1. FeRhO₃ (No. 161), gap: own, wavelength: 589, thickness: 500: r²SCAN+U theoretical optical absorption edge minus bandgap 0.05 eV, real refractive index (589 nm) 3.75, birefringence at 589 nm 0.081
2. ordered Rb₀.₅Na₀.₅Au₂ (No. 216): r²SCAN, for the best-conducting or the mean polarisation energy of the lowest-lying plasmon mode for the most conducting or the mean polarization 2.42 eV